First-principles data

compound; symmetry; method; remark; result; experiment
PrNiTeO6; C2; r2SCAN; 4f levels left out; calculated smallest valence-to-conduction band separation at the same k-point 0.40 eV; -
Li6Zn4O7; R3; r2SCAN; -; V/N 10.0 A^3/atom; -
CsLiSO₄; F-43m; r2SCAN; -; heat of formation -2.02 eV/atom; -
B2O3; P-62m; PBE; -; "mass per unit volume 0.82 g cm⁻³; cohesive energy per atom 6.75 eV/atom"; "B2O3 (amorphous, vitreous): density 1.8766 g/cm³ (273 K); B2O3 (phase not stated): cohesive energy 748.81 kcal/mol, or 6.4943 eV per atom (single crystal, 0 K)"
YCl; R-3m; PBE; -; heat of formation -1.54 eV/atom; -
(C₂H₅N₂S₂)(SCN); P1; r²SCAN+D4; -; heat of formation 0.12 eV/atom; -
Na3LaBr6; R3; r2SCAN; -; ion-clamped dielectric constant 2.94; -
GdO(OH); R-3m; r²SCAN+rVV10; -; total magnetic moment per atom 0.00 μ_B/atom; -